According to optB88-vdW, the (1 0 0) surface of tetragonal NbVB [I4/mmm, no. 139] (9.9 Å thick film) has a density of states N(E) averaged over approximately EF ± 0.2 eV of 0.693 states/eV per atom.
At the DFT-PBEsol level, the (1 0 0) surface of tetragonal NpAsTe [P4/nmm, no. 129] (6.1 Å thick film) shows a density of states N(E) averaged over approximately EF ± 0.2 eV of 2.806 states/eV per atom, a spin polarization ratio near the Fermi energy of 91.56 % and a maximum site-projected spin moment of 3.506 Bohr magnetons.
At the r2SCAN+rVV10 level, the (0 0 1) surface of Li-aegirine (LiFeSi2O6) [C2/c, no. 15] (9.9 Å thick film) (remark: not the ground state) shows a calculated band-gap energy of 0.3 eV.
At the DFT-HSE06 level, a Cd_In center in rhombohedral ordered Ag3In0.5Al0.5 [R-3, no. 148] (sublattice concentration 1/4) shows an energy of substitution of 0.1 eV.
According to DFT-HSE06, a neutral Va_Cu center in tetragonal Ag2CuVTe4 [P-42m, no. 111] (periodic cell with 32 atoms) has a calculated widest band gap in the vicinity of the Fermi level of 1.179 eV and a calculated energy of the lowest unoccupied state relative to the highest occupied state of 0.000 eV.
At the DFT-HSE06 level, the (0 0 1) surface of orthorhombic perovskite CaZrO3 (8.3 Å thick film) shows a calculated smallest direct gap of 5.287 eV.
At the DFT-PBEsol level, a neutral Cu-on-Rh antisite in RhCu2Al4 [Cmmm] (42-atom cell) shows a density of states N(E) averaged over approximately EF ± 0.4 eV of 0.221 states/eV per atom.
According to DFT-HSE06, a neutral C_i center in tetragonal NiAuSn4 [P4/mmm, no. 123] (supercell size: 24 atoms, reference: pure elements) (remark: doubtful: it includes the strain energy of another functional's geometry) has a defect formation enthalpy ΔHf of 3.6 eV.